crystal	space group	case	functional	remark	dislocation binding energy for a Fermi level 0.45 eV above the valence band maximum, positive if attractive [eV]	dislocation binding energy for a Fermi level 1.19 eV above the valence band maximum, positive if attractive [eV]
GaAs	F4̄3m, #216	Si_Ga at the Ga core of the 90° Shockley partial dislocation, Burgers vector 1/6⟨112⟩, line along ⟨110⟩, glide plane (111), core structure: glide set, with the double-period reconstruction, one defect per 16.0 Å of line	HSE06 on r2SCAN geometries	the same calculation in r2SCAN missed its lab check in Si; includes the potential of a charged line, which depends on the cell	0.71	0.71